DFT results

double perovskite Rb2KScF6 in Fm-3m / DFT-PBE / computed Eg (direct): 6.38 eV
Sc3NiSi3 in C2/m / DFT-r2SCAN / excess of the DOS just below EF over the DOS just above EF: 16 % / electronic density of states N(E) just above or just below EF, whichever is smaller: 0.38 per eV per atom